{"compound": "free-standing (101) slab of tetragonal (P42/nmc) ZrO2 with 5 cation layers", "system": "ε_∥ = -1.5% (biaxial), both faces clean, (hkl) in the 3.6 × 3.6 × 5.2 Å setting", "method": "one-shot HSE06 on r2SCAN+rVV10 orbitals and geometries", "remark": "not checked against measurements; the k-mesh can miss a band edge", "electron affinity (from the bulk band edge, mean of both faces) [eV]": 2.61}
{"compound": "amorphous InGaZnO4 cooled from the melt at 3 K/ps", "system": "O atom (bonded to 2 In, 1 Ga and 1 Zn; 2.76 Å from the defect) at interstitial H (charge -1; as H on metal; nearest metals In at 1.8 Å, Ga at 2.7 Å, Zn at 2.9 Å, Ga at 2.9 Å and In at 2.9 Å)", "method": "r²SCAN", "remark": "not checked against measurements; a learned potential made the glass; usually not the lowest form at this charge; includes a lasting rearrangement of the glass; without the cell's charged background, about 0.2 eV higher per unit of positive charge; with the core hole its sign may differ", "initial-state O 1s binding-energy shift (relative to its element's mean in the defect-free film) [eV]": 0.10, "initial-state O 1s binding-energy shift (relative to the same atom without the defect) [eV]": -0.12}
{"compound": "alpha-Al2O3", "space_group": "R-3c", "system": "F on O's site, charge -1, F relaxed off the site, like an interstitial beside a vacancy", "method": "r2SCAN + T-matrix", "remark": "not checked against measurements; the defect's scattering is probably a little low; a weak resonance can come from the cell's size", "resonant phonon-scattering frequency [THz]": 3.0}
{"compound": "the reaction Ir(MeCp)(cod)* + O* → Ir(cod)* + cyclo[C(CH3)(O)CHCHCHCH]* on Ir(211)", "system": "cod: 1,5-cyclooctadiene", "method": "harmonic transition-state theory on r2SCAN+rVV10//rev-vdW-DF2", "remark": "the same calculation in rev-vdW-DF2 missed its lab check on barriers; the saddle is only one stage's, and another may be higher; a much lower path may exist; DFT didn't follow the whole path", "log10 of the forward rate constant in s⁻¹ (200 °C, per site at unit coverages)": -18.8, "log10 of the forward rate constant in s⁻¹ (300 °C, per site at unit coverages)": -13.3, "log10 of the forward rate constant in s⁻¹ (400 °C, per site at unit coverages)": -9.4, "log10 of the backward rate constant in s⁻¹ (300 °C, per site at unit coverages)": -19.7}
{"compound": "(0001) surface of wurtzite CoO bearing 5.7 bridging OH groups per square nanometre, representing cobalt native oxide", "system": "reaction OH* + BuSH → SBu* + H2O (BuSH = butanethiol), supercell area of 1.40 nm²", "method": "HSE06-D3(BJ)//r2SCAN+rVV10", "remark": "r2SCAN+rVV10 missed its lab check on barriers; includes a rearrangement of the surface", "activation barrier (from the adsorbed state) [eV]": 0.09}
{"compound": "clean (10-10) surface of InN", "system": "reaction Ga (adatom) + In (top layer) → Ga (top layer) + In (adatom) (incorporation of an adatom), surface supercell of 1.61 nm²", "method": "r2SCAN+rVV10", "Bader charge of the Ga atom (as an adatom) [e]": 0.57, "Bader charge of the Ga atom (in the top layer) [e]": 1.49}
{"compound": "a 4-atom W cluster on Cu(100)", "system": "lowest form found, unreacted with the surface", "method": "GGA-PBEsol", "remark": "the same calculation in r2SCAN+rVV10 missed its lab check", "binding energy per atom against isolated adatoms (positive if bound) [eV]": 2.62, "energy to detach one atom as an isolated adatom [eV]": 3.71, "energy per atom relative to the bulk metal [eV]": 2.37, "binding energy per atom against free atoms (positive if bound) [eV]": 6.78, "energy to split into adsorbed clusters of 2 and 2 atoms [eV]": 3.33}
{"compound": "monoclinic HfO2, space group P21/c, with In on 3.12% and Ta on 3.12% of cation sites", "system": "zero external stress, random alloy modelled by one Hf30InTaO64 SQS", "method": "r²SCAN", "mean static permittivity (at fixed strain)": 17.9, "lowest principal static permittivity (at fixed strain)": 14.7, "middle principal static permittivity (at fixed strain)": 18.6, "highest principal static permittivity (at fixed strain)": 20.4}
{"compound": "polar orthorhombic (Pca21) Hf0.5Zr0.5O2 with Sr on 6.25% of the cation sites and compensating vacancies on 3.12% of the O sites", "system": "biaxially strained (0%) (111) film, one Hf15Zr15Sr2O62 special quasi-random supercell, monodomain state, direction 1 the long axis and direction 3 the polar axis, with P measured from fluorite", "method": "GGA-PBEsol", "remark": "not checked against measurements", "piezoelectric constant d33,f of a clamped film (along its normal) [pm/V]": -3.42}
{"compound": "amorphous HfO2 with a surface OH density of 6.7 nm⁻²", "system": "C atom (in C3H7Cl2Si; bonded to 3 H and C) of reacted Si(nPr)Cl3 (split into C3H7Cl2Si (on O) and Cl (on Hf)), θ = 0.84 nm⁻²", "method": "r2SCAN ΔSCF on r2SCAN+rVV10 geometries", "remark": "its lab check passed, but had no case like this; one small patch, and a learned potential made the glass; other products may be lower", "core-level C 1s binding energy (from the vacuum level of the adsorbate-free surface, calibrated to one measured line) [eV]": 289.48}
{"compound": "cuprite (Cu2O)", "system": "iron in an interstitial position (Fe(i))", "method": "r2SCAN with HSE06 band edges", "remark": "a lower state may be missing; a further charge may be stable", "highest stable charge [e]": 2, "lowest stable charge [e]": 0.00}
{"compound": "bare NiSi(010), in the setting Pnma, whose b is the shortest axis", "system": "Si atom (bonded to 3 H and N) of intact adsorbed trisilylamine, coverage 0.89 per nm²", "method": "PBEsol ΔSCF on r2SCAN+rVV10 geometries", "remark": "not checked against measurements; the thin slab distorts; the surface is metastable, as it has a lower form; partly dissociated, with a bond stretched by over 18%; at best metastable, as a reacted form is lower", "core-level Si 2p3/2 binding-energy shift (relative to Si bonded to 3 H and N in gaseous SiH3(NSi2H6), after adding the adsorbate-free surface's work function) [eV]": -1.13}
{"compound": "Sb single atom on a free-standing 1H-TaS2 monolayer with a single O-for-S substitution in the top S layer", "method": "rev-vdW-DF2", "remark": "the same calculation in r2SCAN+rVV10 missed its lab check", "energy relative to the free atom (at the transition state for passing through) [eV]": 2.06, "energy relative to bulk Sb (at the transition state for passing through) [eV]": 4.98, "energy relative to an adatom on the pristine sheet (at the transition state for passing through) [eV]": 4.52}
{"compound": "BPSG (Si28B6P4O75 model, Si:B:P = 14:3:2)", "system": "reaction P=O + HF → P(F)-OH of one molecule with one P=O bond, at one 1.45 Å bond picked as typical, with the attacked P bonded to O at 1.45, O at 1.57, O at 1.57 and O at 1.58 Å, and the double bond's O to P at 1.45 Å, the 2nd of 2 such", "method": "PBE0-D3(BJ) on r2SCAN+rVV10 geometries", "remark": "the same calculation in r2SCAN+rVV10 missed its lab check on reaction energies; the glass is a bond-switching model", "reaction energy (from the free gas and the empty glass, negative if favourable) [eV]": -0.26}
{"compound": "CF2/h-BN (freestanding monolayer)", "system": "molecular adsorbate, areal density 0.74 nm⁻²", "method": "r2SCAN+rVV10", "net Bader charge on the adsorbate [e]": -0.03, "vacuum level shift on adsorption [eV]": 0.04}
{"compound": "NiAl", "space_group": "Pm-3m", "system": "interstitial P", "method": "RPBE + defect scattering theory", "remark": "not checked against measurements; may depend on the cell's size", "residual resistivity in the dilute limit [μΩ cm per at.%]": 13.4}
{"compound": "polar orthorhombic (Pca21) Hf0.5Zr0.5O2 with Gd on 6.25% of the cation sites and compensating vacancies on 1.56% of the O sites", "system": "biaxially strained (+3%) (111) film, one Hf15Zr15Gd2O63 special quasi-random supercell, monodomain state, direction 1 the long axis and direction 3 the polar axis, with P measured from fluorite", "method": "GGA-PBEsol", "remark": "not checked against measurements", "elastic constant C11 [GPa]": 219, "elastic constant C22 [GPa]": 323, "elastic constant C33 [GPa]": 333, "elastic constant C23 [GPa]": 88, "elastic constant C13 [GPa]": 51, "elastic constant C12 [GPa]": 62}
{"compound": "surface dissociation step AlBrI* + * → AlI* + Br* on Al/Sc-terminated Al3Sc(111)", "method": "RPBE//rev-vdW-DF2", "remark": "this method puts whole depositions too far uphill", "reaction energy (each species adsorbed separately) [eV]": -0.17}
{"compound": "α-cristobalite SiO2(101) with 4.9 single silanols per nm²", "system": "band of the O-H stretch of weakly hydrogen-bonded OH bonded to Si (3 modes per cell) at the reacting site before the step O-H* + Hf(OMe)4 → O-Hf(OMe)3* + MeOH, 1.6 nm² cell", "method": "rev-vdW-DF2", "remark": "not checked against measurements", "infrared intensity (per cell, field normal to the surface) [km/mol]": 50}
{"compound": "electron-attachment-induced fragmentation of vapor-phase AlH3(PH3) into AlH2(PH3)⁻ and neutral H", "method": "ωB97M-V//ωB97X-D3(BJ)", "remark": "not checked against measurements", "thermochemical threshold energy at 0 K [eV]": 2.77}
{"compound": "(2×1)-reconstructed Ge(100) surface with each dimer atom capped by a single H", "system": "band of the skeletal bend at N bonded to two C and Hf (mixed with the skeletal bend at Hf bonded to Ge and three N; N-C stretch of CH3 bonded to N; the highest in wavenumber of 3 such; one mode per cell) at the reacting site after the step Ge-H* + Hf(NEtMe)4 → Ge-Hf(NEtMe)3* + HNEtMe, simulation cell of 1.3 nm²", "method": "r2SCAN+rVV10", "remark": "not checked against measurements; this method's intensities are noisy on Si and Ge, and weak ones by twofold or more; the product may have lower forms", "infrared intensity (per cell, field normal to the surface) [km/mol]": 10}
{"compound": "gaseous MoHF2", "system": "name: difluorohydridomolybdenum", "method": "ωB97M-V//ωB97X-D3(BJ)", "remark": "not checked against measurements", "vertical ionization energy [eV]": 9.39, "adiabatic ionization energy [eV]": 9.03, "vertical electron affinity [eV]": 0.84, "adiabatic electron affinity [eV]": 1.33, "anion vertical detachment energy [eV]": 2.05}
{"compound": "COOH* → CO* + OH* on Ni-terminated δ-Ni2Si(100) (b < a < c)", "method": "r2SCAN+rVV10//rev-vdW-DF2", "remark": "not checked against measurements", "reaction energy (each species adsorbed separately) [eV]": -1.07}
{"compound": "clean (110) surface of tungsten", "system": "reaction Hf(NEtMe)4 → Hf(NEtMe)3* + NEtMe* (Hf(NEtMe)4 = tetrakis(ethylmethylamido)hafnium) at a full inhibitor layer of pyridine (bound by pyridine → C5H4N* + ½ H2; 4.7 per nm²), less one molecule per cell,, cell footprint 1.48 nm², gas pressure set to 10 Pa", "method": "transition-state theory on rev-vdW-DF2//r2SCAN+rVV10", "remark": "not checked against measurements; from a constrained structure, not a true saddle; the final products' energy is unknown; with estimated vibrations", "log10 of the net rate per site in s⁻¹, ignoring competing reactions (150 °C)": -39.3, "log10 of the net rate per site in s⁻¹, ignoring competing reactions (250 °C)": -33.2, "log10 of the net rate per site in s⁻¹, ignoring competing reactions (350 °C)": -29.0}
{"compound": "antimony-doped SnO2 (space group P42/mnm) with 4.17% of the tin substituted (1.1×10²¹ dopant atoms/cm³)", "system": "without spin-orbit coupling, periodic arrangement of neutral dopant atoms, undoped bulk r2SCAN cell dimensions", "method": "HSE06 on r2SCAN geometries", "remark": "this method missed its lab check", "optical effective mass along c (undoped host with as many electrons in rigid bands) [m_e]": 0.338, "optical effective mass perpendicular to c (undoped host with as many electrons in rigid bands) [m_e]": 0.416}
{"compound": "CSi", "space_group": "P6_3mc", "system": "N occupying the Si lattice site at a (4,4)-type quadruple Shockley fault lying in the (0001) plane, polytype: 4H, Zhdanov order: toward the Si face, charge: +1, reference: same defect at the bulk cubic site on the polar fault's lower-energy side", "method": "r2SCAN (VASP)", "remark": "not checked against measurements; uncertain by about 0.01 eV from the potential step across the fault", "site energy (0.9 Å from the fault's middle towards the anion face, in hexagonal stacking) [eV]": 0.179, "site energy (1.6 Å from the fault's middle towards the cation face, in cubic stacking) [eV]": 0.107, "site energy (3.5 Å from the fault's middle towards the anion face, in cubic stacking) [eV]": 0.122, "site energy (4.1 Å from the fault's middle towards the cation face, in cubic stacking) [eV]": 0.176, "site energy (14.2 Å from the fault's middle towards the cation face, in hexagonal stacking) [eV]": 0.315}
{"compound": "an O vacancy near the interface of amorphous HfO2 on amorphous In2O3", "system": "0.5 Å into the amorphous In2O3 from interface 2, total charge +1, reaction: H in the O vacancy → the vacancy + H on a nearby anion", "method": "HSE", "remark": "one path at one site in one model; an end point may not be fully relaxed; may include a change elsewhere in the stack; the products have a lower arrangement; not checked against measurements", "reverse barrier [eV]": 0.73, "reaction energy (final less initial state) [eV]": 0.28}
{"compound": "amorphous 4:1:1 indium-gallium-zinc oxide", "system": "Ga atom (bonded to 4 O; 3.03 Å from the defect) at interstitial H (charge -1; as a hydroxyl; nearest metals In at 2.4 Å, In at 2.4 Å, In at 2.5 Å, In at 2.9 Å and Ga at 3.0 Å)", "method": "r²SCAN", "remark": "such values missed their lab check; a learned potential made the glass; metals trap two of the electrons, and in HSE06 such forms are almost never as stable as charge +1; includes a lasting rearrangement of the glass", "quadrupole coupling C_Q of ⁷¹Ga [MHz]": 5.9, "field-gradient asymmetry η": 0.56}
{"compound": "Si(100)(2×1) with H–Si–Si–H dimers after replacement of H by Br to a coverage of 6.8 × 10¹⁴ atoms/cm²", "system": "recoil ejection of Br from the surface, topmost Br, bonded to 1 surface Si atom, initial velocity along the outward normal, 1.18 nm² supercell, T = 0 K", "method": "PBEsol on r2SCAN geometries", "remark": "the same calculation in r2SCAN missed its lab check on differences between elements' cohesive energies", "frozen-atom removal energy (to take neutral Br far away with every atom frozen) [eV]": 3.74}
{"compound": "amorphous 2:1:1 indium-gallium-zinc oxide", "system": "In atom (bonded to 4 O and 1 H; to 6 O without the defect; 1.82 Å from the defect) at an O vacancy holding one H (charge -1; as H on metal; the missing O was bonded to 3 In and 1 Zn; nearest metals Ga at 1.6 Å, In at 1.7 Å, In at 2.4 Å, Zn at 3.0 Å and In at 3.6 Å)", "method": "r²SCAN", "remark": "not checked against measurements; a learned potential made the glass; metals trap two of the electrons, and in HSE06 such forms are almost never as stable as charge +1; without the cell's charged background, about 0.2 eV higher per unit of positive charge; with the core hole its sign may differ", "initial-state In 1s binding-energy shift (relative to its element's mean in the defect-free film) [eV]": 0.19, "initial-state In 1s binding-energy shift (relative to the same atom without the defect) [eV]": 0.23}
{"compound": "β-Si3N4(10-10) (clean surface)", "system": "etch step SOCl2(g) → Cl (on 1 Si) + SOCl (on 1 N), with the surface's N-Si parted (SOCl2 breaking its S-Cl bond), in-plane cell area of 1.32 nm²", "method": "r2SCAN+rVV10", "zero-point correction to the reaction energy (from the separated reactants to the product) [eV]": 0.05}
{"compound": "solid C20H40Cl2N4Si2 (SMILES CC(C)(C)N1C=CN(C(C)(C)C)[Si]1(Cl)[Si]1(Cl)N(C(C)(C)C)C=CN1C(C)(C)C)", "system": "molecular solid, space group: P21/c, formula units per primitive cell: 4", "method": "rev-vdW-DF2", "density [g/cm³]": 1.224, "lattice constant along the unique axis [Å]": 9.830}